Task: estimate the PET-OMat-S (machine-learned potential) result for MnNiS2 (R-3m).
Answer: K$_{0}$ 83 GPa

Task: estimate the PET-OMat-S+D3(BJ) (machine-learned potential) result for Al$_{4}$AsGaSb$_{4}$ (P1, triclinic).
Answer: K$_{0}$ 57 GPa

Q: What does Stillinger-Weber (force field) give for Cd$_{2}$SSe$_{4}$Te$_{5}$Zn$_{8}$ (Pm, monoclinic)?
A: The K$_{0}$ is 67 GPa.

Q: What does PET-OMat-S (machine-learned potential) give for B$_{4}$IrMn (Pmm2, orthorhombic)?
A: The K$_{0}$ is 277 GPa.